Cd3PbS2Se2 in Pm, No. 6 was studied in PBE, where its mean distance from the Pb site to its 4 nearest neighbours equals 2.881 Å. Pb2Si3 in C2/m, No. 12 was studied in r2SCAN, where its mean distance from the Pb site to its 4 nearest neighbours equals 2.765 Å.